Task: estimate the GGA-PBEsol result for beta-Si3N4 in P6_3/m (started as P63).
Answer: total energy with respect to the I-43d structure -83.99 meV/atom